First-principles data

crystal & symmetry & lab value & functional & result \\
\hline
β-zinc pyrovanadate & C2/m & - & r2SCAN shifted to the HSE06 gap & refractive index in the long-wavelength limit 2.18; optical permittivity ε$_{opt}$ 4.75; index of refraction at 589 nm 2.28; long-wavelength birefringence 0.108; optical birefringence at 589 nm 0.107; Abbe number 16 \\
K$_{2}$NaSmCl$_{6}$ & P2$_{1}$/c & - & r2SCAN+rVV10 shifted to the HSE06 gap & refractive index in the long-wavelength limit 1.65; optical permittivity ε$_{opt}$ 2.72; index of refraction at 589 nm 1.67; long-wavelength birefringence 0.004; optical birefringence at 589 nm 0.004; Abbe number 43 \\
C$_{4}$H$_{6}$N$_{7}$NaO$_{2}$ & P2$_{1}$/c & - & r2SCAN+rVV10 shifted to the HSE06 gap & refractive index in the long-wavelength limit 1.71; optical permittivity ε$_{opt}$ 2.93; index of refraction at 589 nm 1.74; long-wavelength birefringence 0.235; optical birefringence at 589 nm 0.256; Abbe number 32 \\
plutonium tetrabromide & C2/c & - & r2SCAN+rVV10 shifted to the HSE06 gap & refractive index in the long-wavelength limit 2.14; optical permittivity ε$_{opt}$ 4.57; index of refraction at 589 nm 2.25; long-wavelength birefringence 0.221; optical birefringence at 589 nm 0.295; photon energy at which the direct absorption coefficient reaches 1 μm⁻¹ 1.62 eV \\
CuCrAsO6 & P42nm & - & r2SCAN+U shifted to the HSE06 gap & refractive index in the long-wavelength limit 2.97; optical permittivity ε$_{opt}$ 8.82; index of refraction at 589 nm 2.87; long-wavelength birefringence 0.002; optical birefringence at 589 nm 0.063; photon energy at which the direct absorption coefficient reaches 1 μm⁻¹ 1.60 eV \\
Hg1201 & P4/mmm & - & r2SCAN shifted to the HSE06 gap & refractive index in the long-wavelength limit 2.23; optical permittivity ε$_{opt}$ 4.97; index of refraction at 589 nm 2.59; long-wavelength birefringence 0.020; optical birefringence at 589 nm 0.383; photon energy at which the direct absorption coefficient reaches 1 μm⁻¹ 2.51 eV \\
GdZn3As3 & P63/mmc & - & r2SCAN shifted to the HSE06 gap & refractive index in the long-wavelength limit 3.60; optical permittivity ε$_{opt}$ 13.0; index of refraction at 589 nm 4.74; long-wavelength birefringence 0.015; optical birefringence at 589 nm 0.576; photon energy at which the direct absorption coefficient reaches 1 μm⁻¹ 1.40 eV \\
BiAuO$_{2}$ & P2$_{1}$/m & - & r2SCAN shifted to the HSE06 gap & refractive index in the long-wavelength limit 2.56; optical permittivity ε$_{opt}$ 6.56; index of refraction at 589 nm 2.78; long-wavelength birefringence 0.191; optical birefringence at 589 nm 0.352; photon energy at which the direct absorption coefficient reaches 1 μm⁻¹ 2.51 eV \\
Ba2PuO3 & Cmc21 & - & r2SCAN shifted to the HSE06 gap & refractive index in the long-wavelength limit 2.46; optical permittivity ε$_{opt}$ 6.07; index of refraction at 589 nm 2.34; long-wavelength birefringence 0.234; optical birefringence at 589 nm 0.340; photon energy at which the direct absorption coefficient reaches 1 μm⁻¹ 1.27 eV \\
KFe$_{3}$F$_{9}$ & Amm2 & - & r2SCAN+U shifted to the HSE06 gap & refractive index in the long-wavelength limit 1.54; optical permittivity ε$_{opt}$ 2.38; index of refraction at 589 nm 1.60; long-wavelength birefringence 0.060; optical birefringence at 589 nm 0.131; photon energy at which the direct absorption coefficient reaches 1 μm⁻¹ 1.29 eV \\
BeCN$_{2}$ & I$\bar{4}$m2 & - & r2SCAN shifted to the HSE06 gap & refractive index in the long-wavelength limit 1.92; optical permittivity ε$_{opt}$ 3.69; index of refraction at 589 nm 1.95; long-wavelength birefringence 0.771; optical birefringence at 589 nm 0.826; photon energy at which the direct absorption coefficient reaches 1 μm⁻¹ 5.99 eV \\
langasite-type STGS & - & - & r2SCAN shifted to the HSE06 gap & refractive index in the long-wavelength limit 1.76; optical permittivity ε$_{opt}$ 3.11; index of refraction at 589 nm 1.79; long-wavelength birefringence 0.038; optical birefringence at 589 nm 0.042; Abbe number 50 \\
C8H16CuN8Ni & P-1 & - & r2SCAN+rVV10 shifted to the HSE06 gap & refractive index in the long-wavelength limit 1.67; optical permittivity ε$_{opt}$ 2.79; index of refraction at 589 nm 1.70; long-wavelength birefringence 0.149; optical birefringence at 589 nm 0.157; Abbe number 40 \\
magnesium titanate perovskite & Pnma & MgTiO3 (geikielite (hexagonal), R-3): refractive index 2.19 (mean index) & r2SCAN shifted to the HSE06 gap & refractive index in the long-wavelength limit 2.22; optical permittivity ε$_{opt}$ 4.94; index of refraction at 589 nm 2.31; long-wavelength birefringence 0.033; optical birefringence at 589 nm 0.042; Abbe number 19 \\
RbKIn2Br4 & P2/m & - & r2SCAN+rVV10 shifted to the HSE06 gap & refractive index in the long-wavelength limit 1.94; optical permittivity ε$_{opt}$ 3.75; index of refraction at 589 nm 2.02; long-wavelength birefringence 0.002; optical birefringence at 589 nm 0.005; Abbe number 15 \\
Mn$_{5}$SnO$_{8}$ & P1 & - & r2SCAN+U shifted to the HSE06 gap & refractive index in the long-wavelength limit 2.44; optical permittivity ε$_{opt}$ 5.93; index of refraction at 589 nm 2.08; long-wavelength birefringence 0.344; optical birefringence at 589 nm 0.844; photon energy at which the direct absorption coefficient reaches 1 μm⁻¹ 1.32 eV \\
SrMgRu$_{2}$O$_{8}$ & P$\bar{3}$m1 & - & r2SCAN shifted to the HSE06 gap & refractive index in the long-wavelength limit 2.04; optical permittivity ε$_{opt}$ 4.15; index of refraction at 589 nm 2.18; long-wavelength birefringence 0.082; optical birefringence at 589 nm 0.149; photon energy at which the direct absorption coefficient reaches 1 μm⁻¹ 2.54 eV \\
Na$_{3}$OI & Pm$\bar{3}$m & - & r2SCAN shifted to the HSE06 gap & refractive index in the long-wavelength limit 1.81; optical permittivity ε$_{opt}$ 3.28; index of refraction at 589 nm 1.87; Abbe number 20; photon energy at which the direct absorption coefficient reaches 1 μm⁻¹ 3.50 eV; calculated absorption onset energy minus bandgap 0.02 eV \\
C$_{14}$H$_{17}$NO$_{2}$ & P2$_{1}$ & - & r2SCAN+rVV10 shifted to the HSE06 gap & refractive index in the long-wavelength limit 1.68; optical permittivity ε$_{opt}$ 2.82; index of refraction at 589 nm 1.70; long-wavelength birefringence 0.055; optical birefringence at 589 nm 0.063; Abbe number 36 \\
Cs$_{3}$GaTe$_{3}$ & C2/m & - & r2SCAN+rVV10 shifted to the HSE06 gap & refractive index in the long-wavelength limit 2.15; optical permittivity ε$_{opt}$ 4.61; index of refraction at 589 nm 2.30; long-wavelength birefringence 0.119; optical birefringence at 589 nm 0.161; photon energy at which the direct absorption coefficient reaches 1 μm⁻¹ 2.78 eV \\
CsGdBeF$_{6}$ & P2$_{1}$/m & - & r2SCAN shifted to the HSE06 gap & refractive index in the long-wavelength limit 1.47; optical permittivity ε$_{opt}$ 2.15; index of refraction at 589 nm 1.47; long-wavelength birefringence 0.010; optical birefringence at 589 nm 0.011; Abbe number 120 \\
Tl$_{3}$PuCl$_{6}$ & P2$_{1}$/c & - & r2SCAN+rVV10 shifted to the HSE06 gap & refractive index in the long-wavelength limit 1.83; optical permittivity ε$_{opt}$ 3.37; index of refraction at 589 nm 1.87; long-wavelength birefringence 0.034; optical birefringence at 589 nm 0.037; Abbe number 39 \\
vanadium dioxide & Pnma & VO2 (P21/c): refractive index 2.51 (at 630 nm), electronic permittivity 9.7 & r2SCAN+U shifted to the HSE06 gap & refractive index in the long-wavelength limit 2.39; optical permittivity ε$_{opt}$ 5.73; index of refraction at 589 nm 2.56; long-wavelength birefringence 0.170; optical birefringence at 589 nm 0.203; photon energy at which the direct absorption coefficient reaches 1 μm⁻¹ 2.58 eV \\
Hg$_{3}$ZrSe$_{2}$F$_{6}$ & P$\bar{3}$m1 & - & r2SCAN shifted to the HSE06 gap & refractive index in the long-wavelength limit 2.02; optical permittivity ε$_{opt}$ 4.10; index of refraction at 589 nm 2.09; long-wavelength birefringence 0.096; optical birefringence at 589 nm 0.108; Abbe number 20 \\
C$_{9}$H$_{15}$N$_{5}$O$_{3}$ & P$\bar{1}$ & - & r2SCAN+rVV10 shifted to the HSE06 gap & refractive index in the long-wavelength limit 1.76; optical permittivity ε$_{opt}$ 3.11; index of refraction at 589 nm 1.82; long-wavelength birefringence 0.459; optical birefringence at 589 nm 0.553; Abbe number 17 \\
KInGeO$_{4}$ & P2$_{1}$/m & - & r2SCAN shifted to the HSE06 gap & refractive index in the long-wavelength limit 1.73; optical permittivity ε$_{opt}$ 3.01; index of refraction at 589 nm 1.76; long-wavelength birefringence 0.079; optical birefringence at 589 nm 0.085; Abbe number 32 \\
cubic Cr$_{3}$B$_{7}$O$_{13}$Cl boracite & - & - & r2SCAN+U shifted to the HSE06 gap & refractive index in the long-wavelength limit 1.74; optical permittivity ε$_{opt}$ 3.02; index of refraction at 589 nm 1.75; Abbe number 67; photon energy at which the direct absorption coefficient reaches 1 μm⁻¹ 4.62 eV; calculated absorption onset energy minus bandgap 0.03 eV \\
FrCeCdSe$_{3}$ & Cmcm & - & r2SCAN+rVV10 shifted to the HSE06 gap & refractive index in the long-wavelength limit 2.13; optical permittivity ε$_{opt}$ 4.53; index of refraction at 589 nm 2.20; long-wavelength birefringence 0.084; optical birefringence at 589 nm 0.097; Abbe number 22 \\
Li3Tl2Br5 & C2/m & - & r2SCAN shifted to the HSE06 gap with spin–orbit coupling & refractive index in the long-wavelength limit 2.00; optical permittivity ε$_{opt}$ 4.02; index of refraction at 589 nm 2.08; long-wavelength birefringence 0.041; optical birefringence at 589 nm 0.049; Abbe number 18 \\
FrKTl$_{2}$Cl$_{8}$ & I$\bar{4}$ & - & r2SCAN+rVV10 shifted to the HSE06 gap & refractive index in the long-wavelength limit 1.76; optical permittivity ε$_{opt}$ 3.09; index of refraction at 589 nm 1.81; long-wavelength birefringence 0.020; optical birefringence at 589 nm 0.022; Abbe number 20 \\
Sr$_{6}$CdHf(BO$_{3}$)$_{6}$ & R$\bar{3}$ & - & r2SCAN shifted to the HSE06 gap & refractive index in the long-wavelength limit 1.74; optical permittivity ε$_{opt}$ 3.02; index of refraction at 589 nm 1.76; long-wavelength birefringence 0.015; optical birefringence at 589 nm 0.016; Abbe number 59 \\
Na$_{3}$PuS$_{4}$ & P2/c & - & r2SCAN shifted to the HSE06 gap & refractive index in the long-wavelength limit 2.69; optical permittivity ε$_{opt}$ 7.24; index of refraction at 589 nm 2.66; long-wavelength birefringence 0.412; optical birefringence at 589 nm 0.401; photon energy at which the direct absorption coefficient reaches 1 μm⁻¹ 0.98 eV \\